First-principles data

Calculations on carbon at the aluminum position adjacent to nitrogen at the oxygen position in corundum (Al2O3) (net charge 0 e) with DFT (r2SCAN) yield a Bader effective charge of an individual O atom at a distance of 2.9 Å from the defect center of -1.68 e, an O Bader charge (mean of 2 atoms, 3.2 Å from defect centre) of -1.67 e, an O Bader charge (mean of 2 atoms, 3.3 Å from defect centre) of -1.66 e, a Bader effective charge of an individual Al atom at a distance of 3.5 Å from the defect center of 2.52 e, a Bader effective charge of an individual Al atom at a distance of 3.8 Å from the defect center of 2.51 e and a Bader effective charge of an individual Al atom at a distance of 4.2 Å from the defect center of 2.51 e.
Calculations on a surface O atom (bonded to H and Si, and to Al of the adsorbate; donating an H bond to O; 0.1 Å below the adsorbate-free surface's top heavy atom) beside the adsorbed product of the step O-AlMe2* + H → O-AlMe* + CH4 (earlier: AlMe3 monomer binds at O-H and loses Me as CH4) on silanol-terminated SiO2 (α-cristobalite, (101) face) with 4.9 single ≡Si–OH sites per nm² (at a coverage of 0.61/nm²) with r2SCAN on r2SCAN+rVV10 geometries (remark: the product may have lower forms) yield a Bader effective charge of oxygen in the ground state of -1.55 e and a Bader charge on O in the core-hole state, including the charge of the hole of -1.14 e.
Calculations on an O atom (bonded to C, and to Hf of the surface; one of 2 alike) of intact adsorbed CO2 on hydroxylated monoclinic HfO2(-111), with 2.3 terminal OH and 2.3 bridging OH per nm² (coverage 0.76 per nm²) with r2SCAN on r2SCAN+rVV10 geometries (remark: at best metastable, as a reacted form is lower) yield a Bader effective charge of oxygen in the ground state of -1.24 e, a Bader charge on O in the core-hole state, including the charge of the hole of -0.70 e, a Bader electron gain ΔN of the adsorbate in response to core ionization (overestimates the transferred charge) of 0.34 and a CLS_max − CLS_min for O 1s over like atoms (initial state) of 0.09 eV.
Calculations on a surface O atom (bonded to 2 H and Zr; accepting an H bond from O, donating an H bond to O; 0.7 Å above the adsorbate-free surface's top heavy atom) beside reacted H2O2 (split into HO2 (on Zr) and H (on O)) on hydroxylated monoclinic ZrO2(-111), with 4.5 bridging OH per nm² (coverage 0.75 per nm²) with r2SCAN on r2SCAN+rVV10 geometries (remark: other products may be lower) yield a Bader effective charge of oxygen in the ground state of -1.31 e and a Bader charge on O in the core-hole state, including the charge of the hole of -0.82 e.
With DFT (r2SCAN), we obtain for Al on Ga's site next to F on O's site in InGaZnO4 in P2/m (Ga and Zn ordered in rows, charge +1, on the O site with 1 Ga at 1.94 Å and 3 In at 2.21 to 2.23 Å, atom: O with 1 Al at 1.79 Å, 1 Ga at 1.91 Å and 1 Zn at 2.01 Å, 1.8 Å from the defect) a ground-state partial charge on oxygen from Bader analysis of -1.44 e and a shift in the QTAIM atomic charge of O from its value in the defect-free crystal of -0.14 e.